Calculated properties

DFT-HSE06 run on orthorhombic SiBr2 (No. 62) finished: computed band gap = 2.51 eV
PBEsol, at 300 K with vibrations run on cubic La3Y (No. 221) finished: volume at 300 K with vibrations by PBEsol = 33.57 Å³ per atom
r2SCAN+rVV10 run on hexagonal NaBF4 (No. 180) (remark: without LO-TO splitting) finished: highest zone-center phonon = 1112 cm⁻¹
DFT-r2SCAN run on tetragonal Sr2ErGa2 (No. 127) (remark: 4f moments left out) finished: magnetic moment = 0.00 μB per atom
DFT-HSE06 run on Ba2UO2Cl2F4 (C2/m) finished: computed band gap = 2.89 eV
r2SCAN+rVV10 run on cubic Ga4As3P (No. 215) finished: volume = 21.9 Å³ per atom
r2SCAN+rVV10 run on cubic Li15AgS8 (No. 216) finished: magnetic moment = 0.00 μB per atom
DFT-HSE06 run on monoclinic HgPtS2 (No. 14) finished: volume = 21.3 Å³ per atom